DFT results

compound & symmetry & system & theory & remark & result \\
\hline
tetragonal (P42/nmc) Hf0.5Zr0.5O2 with La on 6.25% of the cation sites, Gd on 6.25% of the cation sites and compensating vacancies on 3.12% of the O sites & - & stress-free, one quasi-random Hf14Zr14La2Gd2O62 cell & r2SCAN+rVV10 & - & mean Bader charge of La 2.15 e; mean Bader charge of Hf 2.73 e; mean Bader charge of Zr 2.69 e; mean Bader charge of Gd 2.22 e; mean Bader charge of O -1.36 e \\
Si2CN4 & Aea2 & Ti in an interstitial position (Ti_i) & hybrid DFT (HSE06) & a lower state may be missing; less sure for a partly filled d or f shell; the host's gap may be too narrow; this method missed its lab check & transition level above valence band (+3/+2) 0.59 eV; transition level below conduction band (+3/+2) 5.19 eV; transition level above valence band (+2/+1) 2.23 eV; transition level below conduction band (+2/+1) 3.55 eV; transition level above valence band (+1/0) 2.85 eV; transition level below conduction band (+1/0) 2.93 eV \\
a-InGaZnO4 cooled at a rate of 3 × 10¹² K/s & - & O atom (bonded to 2 In and 2 Zn; 3.94 Å from the defect) at an O vacancy (charge +2; the missing O was bonded to 2 In, 1 Ga and 1 Zn; nearest metals Zn at 2.3 Å, Ga at 2.3 Å, In at 2.4 Å, In at 2.4 Å and Zn at 3.7 Å) & DFT (r2SCAN) & not checked against measurements; a learned potential made the glass; without the cell's charged background, about 0.2 eV higher per unit of positive charge; with the core hole its sign may differ & initial-state O 1s binding-energy shift (relative to its element's mean in the defect-free film) -0.02 eV; initial-state O 1s binding-energy shift (relative to the same atom without the defect) -0.10 eV \\
reaction Mo(N(CH3)2)4(g) + 4 BH3(g) → Mo(s) + 4 BH2N(CH3)2(g) + 2 H2(g) & - & - & r2SCAN+rVV10//rev-vdW-DF2 & this method missed its lab check, putting depositions too far uphill & electronic reaction energy -8.31 eV; reaction free energy with each gas at 1 bar (200 °C) -8.51 eV; reaction free energy with each gas at 1 bar (300 °C) -8.59 eV; reaction free energy with each gas at 1 bar (400 °C) -8.66 eV \\
zircon-type HfSiO4 & - & Al–Si defect pair (AlSi–SiHf), charge -2, spin 1/2, about C1 symmetry, nucleus: O with 1 Si at 1.67 Å, 1 Al at 1.75 Å and 1 Hf at 2.22 Å, 1.67 Å from the atom with the most spin & hybrid DFT (HSE06) & - & principal ¹⁷O hyperfine value (smallest in size) -47.6 MHz; principal ¹⁷O hyperfine value (middle in size) -48.2 MHz; principal ¹⁷O hyperfine value (largest in size) -73.9 MHz; core-polarization part of the isotropic ¹⁷O hyperfine coupling 5.90 MHz \\
reaction C2H2* → 2 CH* on Al-terminated θ-CuAl2(001) precovered with 5.5 N per nm² & - & surface cell area 1.46 nm² & harmonic transition-state theory on optB88-vdW//rev-vdW-DF2 & the same calculation in rev-vdW-DF2 missed its lab check on clean surfaces' barriers; the barrier may be too high, as the path starts above the reactants' lowest state; the surface itself rearranges; the layer rearranges into a higher form than its reference, and a lower one may exist; any barrier to entering the layer is left out & log10 of the reaction probability per collision from the gas (300 °C, if the layer doesn't block it) 0.0 \\
a-In–Ga–Zn–O with cation ratio In:Ga:Zn = 2:1:1 & - & Zn atom (bonded to 4 O; 3.43 Å from the defect) at an O vacancy holding one H (charge -1; as H on metal; the missing O was bonded to 1 In, 1 Ga and 1 Zn; nearest metals Zn at 1.5 Å, Ga at 1.8 Å, In at 2.0 Å, Ga at 2.7 Å and Zn at 3.5 Å) & DFT (r2SCAN) & such values missed their lab check; a learned potential made the glass; the structure isn't a minimum in HSE06; it may ionize in a larger cell; metals trap two of the electrons, and in HSE06 such forms are almost never as stable as charge +1 & quadrupole coupling C_Q of ⁶⁷Zn -21.7 MHz; field-gradient asymmetry η 0.50 \\
porous organosilicate glass (SiCOH) with two methyl groups to three Si (modelled as Si27C18O45H54) & - & reaction Si-O + CH3OH → Si-OCH3 + H-O of one molecule with one Si-O bond, mean over 3 typical bonds & PBE0-D3(BJ) on r2SCAN+rVV10 geometries & barely checked against measurements; the glass is a bond-switching model; probably about 0.2 eV too low, to judge by coupled cluster on molecules & transition-state energy (relative to the free gas and the empty glass) 1.41 eV; activation barrier (from the molecule's lowest state beside the bond) 1.83 eV \\
clean (110) surface of InP & - & C atom (bonded to 3 H and N; one of 4 alike) of intact adsorbed SiMe2(NMe2)2, coverage 0.68 × 10¹⁴ cm⁻² & PBEsol ΔSCF on r2SCAN+rVV10 geometries & its lab check passed, but had no case like this & core-level C 1s binding energy (from the vacuum level of the adsorbate-free surface, calibrated to one measured line) 290.83 eV \\
the reaction CH3* → CH2* + H* on Ni/Si-terminated NiSi(111) precovered with 5.2 CH3 per nm² & - & 1.16 nm² cell & optB88-vdW//rev-vdW-DF2 & not checked against measurements; the layer rearranges into a higher form than its reference, and a lower one may exist & reaction energy (each species adsorbed separately) 0.42 eV \\
a-In–Ga–Zn–O with cation ratio In:Ga:Zn = 2:1:2 & - & O atom (bonded to 2 In, 1 Ga and 1 Zn at 1.91 to 2.28 Å), defect-free, melt-quenched sample 7 & r2SCAN with semicore states & such values missed their lab check; a learned potential made the glass & quadrupole coupling C_Q of ¹⁷O 1.76 MHz \\
a-In–Ga–Zn–O with cation ratio In:Ga:Zn = 5:1:3 & - & O atom (bonded to 1 Ga and 3 Zn at 1.87 to 2.08 Å), defect-free, melt-quenched sample 5 & LAK on r2SCAN geometries & such values missed their lab check; a learned potential made the glass & quadrupole coupling C_Q of ¹⁷O 2.73 MHz \\